Computed values

crystal; space group; case; functional; remark; result; expt.
GaBN2; #156; (11-20) slab, film thickness 5.7 Å; r2SCAN+rVV10; -; electron affinity (EA) 3.16 eV; -
TiNF; I41md; In substituting for Ti, 1 in 10; DFT-PBEsol; -; "net magnetic moment of the simulation cell (spin only) 1 Bohr magnetons; maximum atom-resolved spin moment 0.223 Bohr magnetons"; -
niobium hemicarbide (Nb2C); #164; (11-20) slab, film thickness 7.8 Å; DFT-PBEsol; -; "average nearest-neighbour interatomic distance 2.107 angstrom; separation of the film's two opposite outermost atomic planes 6.045 angstrom; shortest interatomic distance d_min 2.073 angstrom"; -
rock-salt magnesium selenide; -; (110) slab, film thickness 7.8 Å; PBEsol+D3; -; calculated smallest direct gap 1.230 eV; bulk MgSe (zinc blende, F-43m): band gap 4.05 eV (300 K)
SrCaTi2O6; #225; -; DFT (LDA); -; "theoretical density 4.708 g cm⁻³; average nearest-neighbour interatomic distance 2.075 angstrom; lattice parameter a 7.667 angstrom; avg. distance from Sr to its 12 NNs 2.711 angstrom; avg. distance from Ca to its 12 NNs 2.711 angstrom"; -
tetragonal SrTiO3; I4/mcm; -; DFT-PBE; -; heat of formation -3.14 eV atom⁻¹; SrTiO3 (Pm-3m): formation enthalpy -400.9 kcal/mol (298 K)
Sn4GeSeTe4; R3m; (11-20) surface, 8.7 Å film; AM05; doubtful: it includes the strain energy of another functional's geometry; surface formation energy 0.26 J m⁻²; -
Sn3S4Se2; #8; nanosheet, 2-layer; PBE+D3(BJ); doubtful; ionization potential (IP) 5.98 eV; -
AsPTe3; -; neutral Te vacancy (next to 3 P) in a sheet, 30-atom cell; DFT (LDA); doubtful; ionization potential (IP) 4.26 eV; -
In3AlS6; R3; -; DFT-r2SCAN; -; mean atomic volume 20.9 Å3/atom; -
Hf3Zr; #44; -; PET-OMAD-S (machine-learned potential); -; mean atomic volume 21.9 Å3/atom; -
Ga3AlO6; #8; -; LAK; doubtful: it includes the strain energy of another functional's geometry; heat of formation -2.48 eV atom⁻¹; -